DFT results

| Compound | Symmetry | System | Method | Remark | Substitutional energy [eV] |
|---|---|---|---|---|---|
| rhombohedral silver indium selenide (AgInSe$_2$) | R-3m, no. 166 | Ni-on-Ag substitution, substituted fraction x = 1/7 | hybrid DFT (HSE06) | doubtful: it includes the strain energy of another functional's geometry | -0.46 |
| Ta5NbAs3P3 | P3m1 | S substituting for P (site 1 of 3), 1 in 9 | TM | doubtful: it includes the strain energy of another functional's geometry | -0.10 |
| monoclinic CaMg$_6$Cu$_6$ | C2/m, no. 12 | Zn-on-Cu substitution (site 2 of 2), substituted fraction x = 1/12 | DFT (r2SCAN) | - | -0.23 |
| tetragonal iridium (Ir) | I4/mmm, no. 139 | Sc substitutional, substituted fraction x = 1/36 | hybrid DFT (HSE06) | - | -2.59 |
| cubic aluminum antimonide (AlSb) | F-43m, no. 216 | Hf-on-Al substitution, substituted fraction x = 1/27 | DFT (PBEsol) | doubtful | 1.68 |
| rhombohedral K$_2$B$_2$ZrO$_6$ | R-3m, no. 166 | Cs-on-K substitution, substituted fraction x = 1/8 | r2SCAN+D3(BJ)-ATM | - | 0.62 |
| monoclinic TaMo$_3$Se$_8$ | Pm, no. 6 | Fe-on-Mo substitution (site 3 of 3), substituted fraction x = 1/6 | DFT (PBEsol) | doubtful: it includes the strain energy of another functional's geometry | 1.44 |
| tetragonal K$_2$Mg$_2$AsBi | P4mm, no. 99 | Ca-on-Mg substitution, substituted fraction x = 1/8 | r2SCAN+rVV10 | - | -0.54 |
| Ca2Pt4ZnSn3 | C222 | Al substituting for Sn (4-fold site), 1 in 9 | BEEF-vdW | doubtful: it includes the strain energy of another functional's geometry | -0.56 |
| monoclinic TiNi$_2$Al$_5$ | P2/m, no. 10 | Ga-on-Al substitution (site 3 of 4), substituted fraction x = 1/20 | r2SCAN+rVV10 | doubtful: it includes the strain energy of another functional's geometry | 0.16 |
| orthorhombic NiZn$_2$O$_4$ | Imma, no. 74 | Cd-on-Zn substitution (6-fold site), substituted fraction x = 1/8 | DFT (PBEsol) | - | 1.62 |
| orthorhombic In$_3$Ga$_3$As$_2$Sb$_4$ | Pmm2, no. 25 | Cd-on-Ga substitution (site 1 of 3), substituted fraction x = 1/6 | DFT (r2SCAN) | - | 0.64 |
| orthorhombic YZrZn | Cmcm, no. 63 | Sc-on-Zr substitution, substituted fraction x = 1/12 | PET-OMat-S (machine-learned potential) | - | -0.16 |
| HfSbS4 | - | F substituting for S (next to 2 Hf and 1 Sb) in a sheet, 1 in 24 | hybrid DFT (HSE06) | - | -3.33 |
| hexagonal LaPt$_2$Zn$_3$ | P6/mmm, no. 191 | Ni-on-Zn substitution, substituted fraction x = 1/18 | SevenNet-0 (machine-learned potential) | - | 0.37 |
| monoclinic Sr$_4$Au$_5$Ge$_3$ | Cm, no. 8 | In-on-Au substitution (site 4 of 5), substituted fraction x = 1/15 | DFT (PBEsol) | - | 0.38 |